With r²SCAN+rVV10, we obtain for a single adsorbed molybdenum atom on (110)-oriented copper strained 1.5% in biaxial tension (remark: the adatom is metastable, as it's lower once it enters or rearranges the surface) a d_min(adatom–Cu) at the lowest-energy adsorption site of 2.57 angstrom, a perpendicular height over the clean surface's highest atom, in the most favorable site of 1.39 angstrom, a net atomic charge from Bader analysis at the most stable site of 0.40 e and a magnitude of the Hirshfeld atomic spin population N↑ − N↓ of the adatom at the minimum-energy site of 3.73 μB.